Compound  Symmetry  Method  Result
LiBaAlBi2  I-4m2  r2SCAN+rVV10  ΔE(VB1–VB2) 0.35 eV
La2NiCu3Sn4  P-4m2  DFT (r2SCAN)  Re(ε) at 633 nm -1.2; ε2 at 633 nm 18